Computed values

Co2PtIr3 (P3m1, #156) was studied in r²SCAN (remark: doubtful: it includes the strain energy of another functional's geometry), where its E_form equals 0.06 eV atom⁻¹.

PtRhIn4 (P4/mmm) (1 + 1 superlattice) was studied in GGA-PBEsol, where its E_form equals -0.39 eV atom⁻¹.

Within GAM, AgAu4Nb (P4/mmm, #123) is found to have an E_form of 0.01 eV atom⁻¹.

Sn4Ir4MgLi (Pmm2, #25) (1:1 superlattice) was studied in MACE-MPA-0 (machine-learned potential), where its E_form equals -0.30 eV atom⁻¹.

Nb2Ta2AlGa (P-3m1) (2 + 2 superlattice) was studied in SevenNet-0 (machine-learned potential), where its E_form equals -0.23 eV atom⁻¹.

Ni6SnMn (P4/mmm, #123) (2:2 superlattice) was studied in GGA-PBEsol, where its E_form equals -0.15 eV atom⁻¹.

SnGeSTe (R3m, #160) was studied in HSE, where its E_form equals -0.18 eV atom⁻¹.

Within GGA-PBEsol, ZrNbC (P-3m1) (2 + 2 superlattice) is found to have an E_form of -0.58 eV atom⁻¹.

Within OFR2, Ni6PtMn (P4/mmm, #123) (1:1 superlattice) (remark: doubtful: it includes the strain energy of another functional's geometry) is found to have an E_form of -0.08 eV atom⁻¹.

Within GGA-PBEsol, Ga2AlBP3Sb (P3m1) (1 + 1 superlattice) is found to have an E_form of -0.05 eV atom⁻¹.

Within r²SCAN, CuTiAu4 (Amm2, #38) (1:1 superlattice) (remark: doubtful: it includes the strain energy of another functional's geometry) is found to have an E_form of -0.16 eV atom⁻¹.

AgCuRh2Zr8 (Pmmm, #47) (1:1 superlattice) was studied in r²SCAN, where its E_form equals -0.35 eV atom⁻¹.